Calculations on the formation of the RuCl⁺/NH$_2$⁻ ion pair in electron collisions with free RuCl(NH$_2$) molecules with r2SCAN-D4//ωB97X-D3(BJ) (remark: not checked against measurements) yield a thermodynamic threshold energy at 0 K of 10.71 eV.
Calculations on the gas-phase dissociative electron attachment e⁻ + GaMe2(dmp) → GaMe2⁻ + dmp (dmp: 3-dimethylaminopropyl) with PBE0-D3(BJ)//ωB97X-D3(BJ) (remark: not checked against measurements) yield a thermodynamic threshold energy at 0 K of 2.79 eV.
Calculations on the reaction SnCl$_3$(OCH$_2$CF$_3$)(g) + e⁻ → SnCl$_3$⁺(g) + OCH$_2$CF$_3$(g) + 2e⁻ with B2GP-PLYP-D3(BJ)//ωB97X-D3(BJ) (remark: not checked against measurements) yield a thermodynamic threshold energy at 0 K of 11.87 eV.
With B2GP-PLYP-D3(BJ)//ωB97X-D3(BJ), we obtain for the fragmentation of gaseous SeO(OH)$_2$ into SeO(OH) and OH⁻ upon electron capture (remark: not checked against measurements) a thermodynamic threshold energy at 0 K of 1.06 eV.
Calculations on the gas-phase ion-pair formation e⁻ + InMe(dmae) → In(dmae)⁺ + CH3⁻ + e⁻ (dmae: 2-dimethylaminoethoxo) with r2SCAN-D4//ωB97X-D3(BJ) (remark: not checked against measurements) yield a thermodynamic threshold energy at 0 K of 8.25 eV.
Calculations on the reaction NbF$_5$(OH$_2$)(g) + e⁻ → NbF$_5$⁺(g) + H$_2$O(g) + 2e⁻ with r2SCAN-D4//ωB97X-D3(BJ) (remark: not checked against measurements) yield a thermodynamic threshold energy at 0 K of 13.99 eV.
With r2SCAN-D4//ωB97X-D3(BJ), we obtain for electron-impact ion-pair formation from gas-phase BF(OH) giving B(OH)⁺ and F⁻ (remark: not checked against measurements) a thermodynamic threshold energy at 0 K of 11.50 eV.
With r2SCAN-D4//ωB97X-D3(BJ), we obtain for the gas-phase dissociative ionization e⁻ + MoMeCl3 → MoCl3 + CH3⁺ + 2 e⁻ (remark: not checked against measurements) a thermodynamic threshold energy at 0 K of 12.45 eV.
With B2GP-PLYP-D3(BJ)//ωB97X-D3(BJ), we obtain for the gas-phase dissociative ionization e⁻ + n-Si4H10 → SiH3SiHSiH2SiH3 + H⁺ + 2 e⁻ (parent molecule: tetrasilane) (remark: not checked against measurements) a thermodynamic threshold energy at 0 K of 17.13 eV.
Calculations on the gas-phase dissociative electron attachment e⁻ + nBuSH → CH3CH2CH2CHSH + H⁻ (parent molecule: 1-butanethiol) with CCSD(T)//ωB97X-D3(BJ) (remark: not checked against measurements) yield a thermodynamic threshold energy at 0 K of 3.25 eV.
With PBE0-D3(BJ)//ωB97X-D3(BJ), we obtain for the gas-phase dissociative ionization e⁻ + IrCp(C2H4)2 → IrCp(C2H4)⁺ + C2H4 + 2 e⁻ (remark: not checked against measurements) a thermodynamic threshold energy at 0 K of 9.01 eV.
With ωB97M-V//ωB97X-D3(BJ), we obtain for the gas-phase dissociative ionization e⁻ + CuCl(NMe3) → CuCl + NMe3⁺ + 2 e⁻ (remark: not checked against measurements) a thermodynamic threshold energy at 0 K of 9.55 eV.
With B2GP-PLYP-D3(BJ)//ωB97X-D3(BJ), we obtain for the gas-phase dissociative electron attachment e⁻ + SnH3(vinyl) → SnH2(vinyl)⁻ + H (remark: not checked against measurements) a thermodynamic threshold energy at 0 K of 1.27 eV.
Calculations on the gas-phase dissociative electron attachment e⁻ + GeH2(C2H4) → GeH(C2H4) + H⁻ with PBE0-D3(BJ)//ωB97X-D3(BJ) (remark: not checked against measurements) yield a thermodynamic threshold energy at 0 K of 2.18 eV.
Calculations on the gas-phase dissociative electron attachment e⁻ + SbH2(OEt) → SbH(OEt) + H⁻ with r2SCAN-D4//ωB97X-D3(BJ) (remark: not checked against measurements) yield a thermodynamic threshold energy at 0 K of 1.99 eV.
Calculations on the gas-phase ion-pair formation e⁻ + InMeF → InF⁻ + CH3⁺ + e⁻ with PBE0-D3(BJ)//ωB97X-D3(BJ) (remark: not checked against measurements) yield a thermodynamic threshold energy at 0 K of 10.24 eV.